MoSiC$_{2}$ (P3m1, No. 156) by PBE (remark: doubtful) → average DOS within approximately ±0.2 eV of the Fermi level 0.280 states/eV per atom
Pt3Au2Ag (Amm2), (010) surface, 5.5 Å film by PBEsol → average DOS within approximately ±0.2 eV of the Fermi level 0.791 states/eV per atom